Within DD-PBE0 on HSE06 geometries, Al on Hf's site next to interstitial H in HfO2 (Pca21) (charge +1, spin 1/2, about C1 symmetry, nucleus: Hf with 7 O at 2.04 to 2.23 Å, 2.04 Å from the atom with the most spin) (remark: a lower, rearranged state exists; the electron may be partly the host's own; the isotropic part lacks core polarization) is found to have an isotropic hyperfine coupling constant of ¹⁷⁷Hf of -24.9 MHz and a ¹⁷⁷Hf anisotropic hyperfine parameter b (A∥ = a + 2b) of 0.61 MHz.

Within r2SCAN on HSE06 geometries, the Al(Zr)-F(O) associate in ordered Hf0.5Zr0.5O2 (Pc) (polar orthorhombic phase, Hf and Zr in alternate (001) planes, charge -1, spin 1/2, on the O site with 1 Hf and 2 Zr at a mean 2.11 Å, about C1 symmetry, nucleus: Hf with 7 O at 2.05 to 2.28 Å, 3.29 Å from the atom with the most spin) (remark: hardly checked against measurements for such a metal; the isotropic part lacks core polarization) is found to have an isotropic hyperfine coupling constant of ¹⁷⁷Hf of -15.1 MHz and a ¹⁷⁷Hf anisotropic hyperfine parameter b (A∥ = a + 2b) of 3.48 MHz.

Within HSE06, the Al(Si)-N(O) associate in zircon-type HfSiO4 (charge +3, spin 1/2, about C1 symmetry, nucleus: Hf with 8 O at 2.07 to 2.64 Å, 3.44 Å from the atom with the most spin) (remark: the isotropic part lacks core polarization) is found to have an isotropic hyperfine coupling constant of ¹⁷⁷Hf of 5.26 MHz and a ¹⁷⁷Hf anisotropic hyperfine parameter b (A∥ = a + 2b) of 1.33 MHz.